DFT results

r2SCAN+rVV10 run on bare β-Si3N4(0001), reaction ZrCl4 → ZrCl3* + Cl* (dissociative adsorption), 1.50 nm² cell (remark: other bonds change too) finished: saddle-point distance R(Zr···N) of the bond formed in the reaction = 2.20 Å, saddle-point distance R(Cl···Si) of the bond formed in the reaction = 2.65 Å, saddle-point distance R(Zr···Cl) of the bond broken in the reaction = 4.03 Å